Calculated properties

r²SCAN molecular dynamics run on cubic MgO [#225], recoiling O atom, individual trajectory, 184-atom cell, T = 0 K, struck atom bound to 6 Mg atoms and given 42.8 eV of kinetic energy, directed about 3° from [211] and 33° from the direction of a bonding partner, Mg atom 1.8 Å forward along the recoil axis at a lateral offset of 1.1 Å finished: recoil atom displacement after 28.1 fs = 2.61 Å, recoil atom displacement after 41.12 fs = 2.68 Å, recoil atom displacement after 62.35 fs = 2.95 Å, recoil atom displacement after 93.64 fs = 2.71 Å, recoil atom displacement after 139.12 fs = 2.77 Å, recoil atom displacement after 209.64 fs = 3.19 Å
optB86b-vdW on r²SCAN geometries run on hexagonal Ti₅Si₃ [#193], Rh substituting for Ti, most stable of the symmetry-inequivalent sites (remark: not checked against measurements) finished: solution energy of Rh relative to bulk Rh and bulk Ti = 0.06 eV
hybrid DFT (HSE06) run on Zn_Al near the a-Al₂O₃/a-InGa₃Zn₂O₈ interface, at a depth of 0.2 Å in amorphous Al₂O₃ from interface 2, 4-fold coordinated by O (remark: one site in one model; involves a charge at which the stack's own anions bond to each other; this method missed its lab check; includes rebonding) finished: mass-weighted distortion ΔQ (+1/-1) = 9.7 amu^½ Å
r²SCAN+rVV10 run on rock salt AlN with Zn on 25% of the cation sites and Ge on 25% of the cation sites, stress-free, one quasi-random Al24Zn12Ge12N48 cell finished: crystal volume per cation-sublattice site = 17.72 Å³
harmonic transition-state theory on RPBE//rev-vdW-DF2 run on dissociation of adsorbed Al(CH₃)₃ into adsorbed Al(CH₃)₂ and CH₃ on the Al/Ni-terminated NiAl(110) surface bearing 1.2 N,N'-diisopropylacetamidinate (iPr-amd) per nm², 1.64 nm² cell, iPr-amd: N,N'-diisopropylacetamidinate (remark: the saddle has no imaginary mode on a rigid slab) finished: log10 of the reverse rate coefficient in s⁻¹ per surface site at 300 °C, for unit coverages of the reacting species = 3.7
HSE06 on r²SCAN geometries run on amorphous In-Zn oxide (In:Zn = 1:3), Zn atom (bonded to 4 O; 3.00 Å from the defect) at an O vacancy with one H 3.4 Å away (charge -1; as H on metal; the missing O was bonded to 3 In and 1 Zn; the metals nearest to the vacant site are In at 1.7 Å, Zn at 2.0 Å, Zn at 2.2 Å, Zn at 2.7 Å and Zn at 3.0 Å) (remark: such values missed their lab check; a learned potential made the glass; it may ionize in a larger cell; metals trap two of the electrons, and in HSE06 such forms are almost never as stable as charge +1) finished: ⁶⁷Zn NMR quadrupolar coupling parameter C_Q = -21.7 MHz
LAK on r²SCAN geometries run on a-In-Ga-O (cation ratio In:Ga = 1:5), O atom (bonded to 2 In and 2 Ga; 3.36 Å from the defect) at interstitial H (charge -1; as a hydroxyl; nearest metals Ga at 2.6 Å, Ga at 2.6 Å, Ga at 2.7 Å, Ga at 2.8 Å and Ga at 3.0 Å) (remark: such values missed their lab check; a learned potential made the glass; metals trap two of the electrons, and in HSE06 such forms are almost never as stable as charge +1; includes a lasting rearrangement of the glass) finished: ¹⁷O C_Q = 2.32 MHz
r²SCAN+rVV10 run on methyl alcohol adsorbed on a bare (100)-oriented NiO substrate, intact molecule, surface coverage 0.73 nm^-2 (remark: no Hubbard U) finished: surface deformation energy = 0.06 eV, adsorbate distortion energy = 0.01 eV, E_int between the deformed adsorbate and surface = -0.94 eV, Ec^nl contribution to E_ads = -0.20 eV, change in vibrational zero-point energy (ZPE) due to adsorption = 0.06 eV, highest adsorbate harmonic frequency = 3668 1/cm
hybrid DFT (HSE06) run on monoclinic ZrO2 [P21/c], Ga on Zr's site next to N on O's site, charge -1, spin 1/2, on the O site with 3 Zr at a mean 2.09 Å, about C1 symmetry, nucleus: O with 1 Ga at 1.93 Å and 2 Zr at 2.01 to 2.13 Å, 2.82 Å from the atom with the most spin (remark: this charge is never the stable one) finished: ¹⁷O A_iso = -4.07 MHz, anisotropic part b of the ¹⁷O hyperfine interaction (A∥ = a_iso + 2b) = -2.08 MHz, ¹⁷O quadrupole coupling constant = -1.98 MHz, electric field gradient asymmetry parameter = 0.37, spin density integrated over the atom's Voronoi cell = 0.011 electrons, Ns↑ − Ns↓ in the atom's PAW sphere = 0.001 electrons
DFT (r2SCAN) run on Aurivillius-phase SrBi2Ta2O9 [Cmc21], Fe on Bi's site (remark: this charge state isn't settled) finished: minimum Fe–O interatomic distance in charge state +5 = 1.73 Å, displacement of Fe from the lattice site in charge state +5 = 0.74 Å, minimum Fe–O interatomic distance in charge state +4 = 1.78 Å, displacement of Fe from the lattice site in charge state +4 = 0.67 Å, minimum Fe–O interatomic distance in charge state 0 = 1.87 Å, displacement of Fe from the lattice site in charge state 0 = 0.54 Å
DFT-PBEsol run on silicon (100)-(2×1) surface with one NH₂ group and one hydrogen atom per dimer and the groups lined up on one side of the row, band of the umbrella of CH3 bonded to C (mixed with the wag of CH2 bonded to C and N; 3 modes per cell) at the reacting site after the step N-H* + Hf(NEtMe)4 → N-Hf(NEtMe)3* + HNEtMe, 1.2 nm² surface cell (remark: the product may have lower forms) finished: ω_harm (intensity-weighted mean) = 1321 1/cm
rev-vdW-DF2 run on one palladium atom incorporated on the cobalt sublattice of CoSi at 0.1 Å below the Co/Si-terminated (100) face (remark: this method missed its lab check on pure metals; the clean slab may be magnetic) finished: ΔE for host + Pd(s) → host with Pd replacing one Co + Co(s, ferromagnetic) = -0.57 eV
DFT (r2SCAN) run on RuTi [Pm-3m], Ag on Ru's site finished: partial charge on silver from Bader analysis = -0.99 e, μ(Ag) = 0 μ_B, Ω_rel = 4.3 Å³, shortest Ag-Ti interatomic distance = 2.71 Å, shortest Ag-Ru interatomic distance = 3.07 Å
dielectric-dependent range-separated hybrid r²SCAN run on Ta_Mo in freestanding 1L MoS₂ (2H phase, biaxial strain ε = −2%) (remark: a charge is only barely stable) finished: stable defect charge q (EF = midgap) = -1 e, upper limit of the stable charge-state range = 1 e, lower end of the range of stable charges = -1 e
hybrid DFT (HSE06) run on corundum (Al₂O₃), vacancy–C defect pair (Va_O–C_O), net spin moment: 1 μB for charge -1, 0 μB for charge -2, metastable defect configuration for charge -1 finished: charge-state transition level (-1/-2) referenced to the VBM = 4.83 eV, charge-state transition level (-1/-2) under the CBM = 3.28 eV
TASK run on Si dangling bond (backed by two C and one N) with Sb substituted for the Si, near the interface of nitrided SiO₂ on 4H-SiC(112̄0), site 0.7 Å into 4H-SiC from slab interface 2 (remark: one site in one model; shallow levels aren't counted) finished: thermodynamically stable charge state over the entire 4H-SiC band gap = 0.00 e